LAK on r²SCAN geometries run on amorphous In-Ga-Zn-O (In:Ga:Zn = 4:1:1), In atom (neighbours O at 2.14, 2.18, 2.19, 2.22, 2.24 and 2.38 Å; nearest metal Zn at 3.00 Å; 4.98 Å from the defect) at an O vacancy (charge +1; the missing O was bonded to 2 In and 1 Ga; nearest metals In at 1.5 Å, Ga at 2.6 Å, In at 2.7 Å, Zn at 3.2 Å and In at 4.7 Å) (remark: a learned potential made the glass; this form is never the stable one in HSE06) finished: N_s↑ − N_s↓ in the atom's PAW sphere = 0.002 electrons, p component of the local spin magnetization in the PAW sphere = 0.001 electrons, d contribution to the atomic spin moment inside the PAW sphere = 0.001 electrons
r2SCAN run on Ga-Zn-O in the amorphous phase (Ga:Zn at. ratio 5:1), Ga atom (neighbours O at 1.79, 1.84, 1.87 and 1.87 Å; nearest metal Zn at 3.02 Å; 4.48 Å from the defect) at an O vacancy (charge +1; the missing O was bonded to 3 Ga; nearest metals Ga at 1.6 Å, Ga at 2.3 Å, Ga at 2.5 Å, Ga at 2.9 Å and Ga at 3.3 Å) (remark: a learned potential made the glass; it may ionize in a larger cell; this form is never the stable one in HSE06) finished: N_s↑ − N_s↓ in the atom's PAW sphere = 0.005 electrons, p component of the local spin magnetization in the PAW sphere = 0.003 electrons, d contribution to the atomic spin moment inside the PAW sphere = 0.001 electrons
HSE06 on r²SCAN geometries run on Ga-Zn-O in the amorphous phase (Ga:Zn at. ratio 1:2), Zn atom (neighbours O at 1.91, 1.95 and 2.00 Å; nearest metal Zn at 2.77 Å; 1.84 Å from the defect) at an O vacancy (charge +1; the missing O was bonded to 4 Zn; nearest metals Zn at 1.8 Å, Zn at 2.0 Å, Zn at 2.1 Å, Ga at 2.9 Å and Zn at 3.0 Å) (remark: a learned potential made the glass; this form is never the stable one in HSE06) finished: N_s↑ − N_s↓ in the atom's PAW sphere = 0.033 electrons, p component of the local spin magnetization in the PAW sphere = 0.042 electrons, d contribution to the atomic spin moment inside the PAW sphere = 0.010 electrons
r2SCAN run on In-Zn-O in the amorphous phase (In:Zn at. ratio 5:1), Zn atom (neighbours O at 1.98, 1.99, 2.09, 2.10 and 2.11 Å; nearest metal Zn at 2.86 Å; 4.25 Å from the defect) at an O vacancy holding two H (charge +1; as two H on metals; the missing O was bonded to 3 In; nearest metals In at 2.1 Å, In at 2.1 Å, In at 2.2 Å, Zn at 3.3 Å and Zn at 3.4 Å) (remark: a learned potential made the glass; the structure isn't a minimum in HSE06; this form is never the stable one in HSE06) finished: N_s↑ − N_s↓ in the atom's PAW sphere = -0.005 electrons, p component of the local spin magnetization in the PAW sphere = 0.000 electrons, d contribution to the atomic spin moment inside the PAW sphere = 0.032 electrons
r2SCAN run on In-Ga-O in the amorphous phase (In:Ga at. ratio 1:1), O atom (neighbours Ga at 1.94 Å (which has 4 O), Ga at 2.04 Å (5 O), In at 2.05 Å (3 O); 3.24 Å from the defect) at an O vacancy holding one H (charge 0; as H on metal; the missing O was bonded to 3 Ga; nearest metals Ga at 1.8 Å, In at 2.0 Å, Ga at 2.7 Å, Ga at 3.3 Å and Ga at 3.4 Å) (remark: a learned potential made the glass; this form is never the stable one in HSE06) finished: N_s↑ − N_s↓ in the atom's PAW sphere = 0.002 electrons, p component of the local spin magnetization in the PAW sphere = 0.049 electrons
r2SCAN run on amorphous In-Ga-Zn oxide (In:Ga:Zn = 1:3:6), H atom (neighbours Zn at 1.81 Å (which has 5 O), Zn at 1.83 Å (4 O); nearest O at 2.18 and 2.52 Å) with the most spin in its sphere at interstitial H (charge 0; as H on metal; nearest metals Zn at 1.8 Å, Zn at 1.8 Å, Ga at 2.9 Å, Ga at 2.9 Å and Zn at 3.2 Å) (remark: a learned potential made the glass; the structure isn't a minimum in HSE06; this form is never the stable one in HSE06) finished: N_s↑ − N_s↓ in the atom's PAW sphere = 0.210 electrons
LAK on r²SCAN geometries run on low-density amorphous InGaZnO₄ (5.24 g/cm³), In atom (neighbours O at 2.10, 2.21, 2.27, 2.27, 2.27 and 2.43 Å; H at 2.31 Å; nearest metal Zn at 3.01 Å; 2.31 Å from the defect) at an O vacancy holding one H (charge 0; as H on metal; the missing O was bonded to 2 In and 1 Zn; nearest metals In at 1.8 Å, In at 1.9 Å, Zn at 2.2 Å, Zn at 2.5 Å and In at 3.5 Å) (remark: a learned potential made the glass; this form is never the stable one in HSE06) finished: N_s↑ − N_s↓ in the atom's PAW sphere = 0.006 electrons, p component of the local spin magnetization in the PAW sphere = 0.003 electrons, d contribution to the atomic spin moment inside the PAW sphere = 0.001 electrons
LAK on r²SCAN geometries run on amorphous In-Ga-Zn-O (In:Ga:Zn = 2:3:1), O atom (neighbours In at 2.12 Å (which has 5 O), In at 2.22 Å (5 O), In at 2.24 Å (6 O), In at 2.36 Å (4 O); 3.19 Å from the defect) at an O vacancy (charge +1; the missing O was bonded to 1 In and 2 Ga; nearest metals Ga at 1.8 Å, In at 1.9 Å, Ga at 2.8 Å, Ga at 3.2 Å and Ga at 3.6 Å) (remark: a learned potential made the glass; this form is never the stable one in HSE06) finished: N_s↑ − N_s↓ in the atom's PAW sphere = 0.005 electrons, p component of the local spin magnetization in the PAW sphere = 0.062 electrons
HSE06 on r²SCAN geometries run on In-Zn-O in the amorphous phase (In:Zn at. ratio 2:1), O atom (neighbours In at 2.09 Å (which has 5 O), In at 2.16 Å (4 O), In at 2.19 Å (5 O), In at 2.24 Å (6 O); 3.03 Å from the defect) at an O vacancy (charge +1; the missing O was bonded to 1 In and 2 Zn; nearest metals Zn at 1.8 Å, In at 2.1 Å, Zn at 2.5 Å, In at 3.5 Å and In at 3.5 Å) (remark: a learned potential made the glass; this form is never the stable one in HSE06) finished: N_s↑ − N_s↓ in the atom's PAW sphere = 0.006 electrons, p component of the local spin magnetization in the PAW sphere = 0.084 electrons
r2SCAN run on In-Zn-O in the amorphous phase (In:Zn at. ratio 1:5), Zn atom (neighbours O at 1.97, 2.02, 2.02 and 2.22 Å; H at 1.67 Å; nearest metal Zn at 2.86 Å; 1.67 Å from the defect) at interstitial H (charge 0; as H on metal; nearest metals Zn at 1.7 Å, Zn at 1.7 Å, Zn at 2.6 Å, Zn at 2.8 Å and Zn at 2.9 Å) (remark: a learned potential made the glass; this form is never the stable one in HSE06) finished: N_s↑ − N_s↓ in the atom's PAW sphere = -0.008 electrons, p component of the local spin magnetization in the PAW sphere = 0.006 electrons, d contribution to the atomic spin moment inside the PAW sphere = 0.079 electrons
HSE06 on r²SCAN geometries run on amorphous In-Ga-Zn oxide (In:Ga:Zn = 4:2:3), O atom (neighbours In at 2.12 Å (which has 5 O), In at 2.16 Å (4 O), In at 2.22 Å (6 O), In at 2.47 Å (6 O); 2.79 Å from the defect) at an O vacancy (charge +1; the missing O was bonded to 3 In and 1 Zn; nearest metals Zn at 2.0 Å, In at 2.1 Å, In at 2.6 Å, In at 3.1 Å and Zn at 3.6 Å) (remark: a learned potential made the glass; it may ionize in a larger cell; this form is never the stable one in HSE06) finished: N_s↑ − N_s↓ in the atom's PAW sphere = 0.014 electrons, p component of the local spin magnetization in the PAW sphere = 0.064 electrons
LAK on r²SCAN geometries run on Ga-Zn-O in the amorphous phase (Ga:Zn at. ratio 1:1), O atom (neighbours Ga at 1.89 Å (which has 4 O), Zn at 2.02 Å (3 O), Ga at 2.04 Å (4 O), Zn at 2.19 Å (4 O); 2.15 Å from the defect) at an O vacancy (charge +1; the missing O was bonded to 1 Ga and 2 Zn; nearest metals Ga at 1.6 Å, Zn at 1.9 Å, Zn at 1.9 Å, Zn at 3.4 Å and Zn at 3.5 Å) (remark: a learned potential made the glass; this form is never the stable one in HSE06) finished: N_s↑ − N_s↓ in the atom's PAW sphere = 0.008 electrons, p component of the local spin magnetization in the PAW sphere = 0.045 electrons
r2SCAN run on In-Zn-O in the amorphous phase (In:Zn at. ratio 1:1), O atom (neighbours Zn at 1.98 Å (which has 4 O), Zn at 2.02 Å (4 O), Zn at 2.13 Å (4 O), In at 2.15 Å (6 O); 2.47 Å from the defect) at interstitial H (charge 0; as H on metal; nearest metals Zn at 1.7 Å, In at 2.1 Å, Zn at 2.4 Å, Zn at 2.9 Å and In at 3.0 Å) (remark: a learned potential made the glass; the structure isn't a minimum in HSE06; this form is never the stable one in HSE06) finished: N_s↑ − N_s↓ in the atom's PAW sphere = 0.003 electrons, p component of the local spin magnetization in the PAW sphere = 0.103 electrons
HSE06 on r²SCAN geometries run on In-Ga-O in the amorphous phase (In:Ga at. ratio 1:2), In atom (neighbours O at 2.10, 2.14, 2.19, 2.23, 2.28 and 2.41 Å; H at 2.05 Å; nearest metal Ga at 3.13 Å; 2.05 Å from the defect) at an O vacancy holding two H (charge +1; as two H on metals; the missing O was bonded to 1 In and 2 Ga; nearest metals Ga at 1.8 Å, In at 2.4 Å, In at 3.1 Å, Ga at 3.3 Å and Ga at 3.4 Å) (remark: a learned potential made the glass; this form is never the stable one in HSE06) finished: N_s↑ − N_s↓ in the atom's PAW sphere = -0.004 electrons, p component of the local spin magnetization in the PAW sphere = 0.000 electrons, d contribution to the atomic spin moment inside the PAW sphere = 0.007 electrons
LAK on r²SCAN geometries run on amorphous In-Ga-Zn-O (In:Ga:Zn = 1:1:2), Zn atom (neighbours O at 1.99, 2.03, 2.05 and 2.07 Å; H at 1.71 Å; nearest metal Zn at 2.91 Å; 1.71 Å from the defect) at interstitial H (charge 0; as H on metal; nearest metals Zn at 1.7 Å, Zn at 1.7 Å, Ga at 2.7 Å, Zn at 3.1 Å and In at 3.2 Å) (remark: a learned potential made the glass; the structure isn't a minimum in HSE06; this form is never the stable one in HSE06) finished: N_s↑ − N_s↓ in the atom's PAW sphere = -0.006 electrons, p component of the local spin magnetization in the PAW sphere = 0.002 electrons, d contribution to the atomic spin moment inside the PAW sphere = 0.067 electrons
HSE06 on r²SCAN geometries run on amorphous In-Ga-Zn oxide (In:Ga:Zn = 2:1:2), Zn atom (neighbours O at 1.97, 1.97 and 2.13 Å; nearest metal Ga at 2.84 Å; 1.9 Å from the defect) with the most spin in its sphere at an O vacancy (charge +1; the missing O was bonded to 2 In, 1 Ga and 1 Zn; nearest metals Zn at 1.9 Å, In at 2.2 Å, Ga at 2.4 Å, In at 2.6 Å and Zn at 3.1 Å) (remark: a learned potential made the glass; it may ionize in a larger cell; this form is never the stable one in HSE06) finished: N_s↑ − N_s↓ in the atom's PAW sphere = 0.090 electrons, p component of the local spin magnetization in the PAW sphere = 0.044 electrons, d contribution to the atomic spin moment inside the PAW sphere = -0.001 electrons